Simulation summary

Au3 Pd1 Ti8 V4 in #8 by r²SCAN → mean separation ⟨d⟩ between gold and its 12 closest neighbors 2.793 Å, mean separation ⟨d⟩ between palladium and its 12 closest neighbors 2.768 Å
RbSc5Se8 in C2/m by SOGGA (remark: doubtful: it includes the strain energy of another functional's geometry) → E_form -1.65 eV/atom
V3 W1 Zr2 in #166, niobium dopant on a zirconium site (Nb_Zr), 12.5% Nb by r²SCAN → D(E) averaged from about 0.4 eV below to about 0.4 eV above E_F 1.321 states/eV per atom
Ti4Ni3Ag5Al4 in P-43m by GGA-PBEsol → E_form -0.27 eV/atom